DFT (r2SCAN) run on FeTe₂ [Pa3̄, no. 205], (100) surface, a half-occupied layer of Fe termination above Te finished: isotropic part of the surface stress tensor (positive for tension) = 0.4 N/m
DFT (r2SCAN) run on DyNi₂P₂ [I4/mmm, no. 139], (001) surface, a half-occupied layer of Dy termination above P finished: isotropic part of the surface stress tensor (positive for tension) = 1.9 N/m
DFT (r2SCAN) run on arsenopyrite-type RuSbTe [P2₁/c, no. 14], (100) surface, Te termination above Ru finished: isotropic part of the surface stress tensor (positive for tension) = -0.8 N/m
DFT (r2SCAN) run on Mg₂InGa₂ [P4/mbm, no. 127], (100) surface, a half-occupied layer of In termination above Ga finished: isotropic part of the surface stress tensor (positive for tension) = 0.9 N/m
DFT (r2SCAN) run on fcc Sm, (111) surface, Sm termination above Sm finished: isotropic part of the surface stress tensor (positive for tension) = 0.6 N/m
DFT (r2SCAN) run on Fe₅Ir [Cmmm, no. 65], (110) surface, a half-occupied layer of Fe termination above Fe, Fe and Ir finished: isotropic part of the surface stress tensor (positive for tension) = 0.6 N/m
DFT (r2SCAN) run on BaCu₉Ge₄ [I4/mcm, no. 140], (001) surface, a half-occupied layer of Ba termination above 2 Cu finished: isotropic part of the surface stress tensor (positive for tension) = 1.8 N/m
DFT (r2SCAN) run on Ag₂SiO₃ [P2₁2₁2₁, no. 19], (010) surface, Ag termination above O and AgSi finished: isotropic part of the surface stress tensor (positive for tension) = -0.1 N/m
r2SCAN+U run on FeSnF₄ [P1̄, no. 2], (101) surface, a half-occupied layer of Fe termination above F finished: isotropic part of the surface stress tensor (positive for tension) = -0.5 N/m
DFT (r2SCAN) run on Ga₂S₃ [Imm2, no. 44], (110) surface, S termination above Ga finished: isotropic part of the surface stress tensor (positive for tension) = -0.2 N/m
DFT (r2SCAN) run on Cu₃AsSe₂S₂ [C2, no. 5], (100) surface, a half-occupied layer of Cu termination above SeS finished: isotropic part of the surface stress tensor (positive for tension) = 0.1 N/m
DFT (r2SCAN) run on GdAuSn [P6₃mc, no. 186], (101̄0) surface, a half-occupied layer of Gd termination above AuSn finished: isotropic part of the surface stress tensor (positive for tension) = -0.1 N/m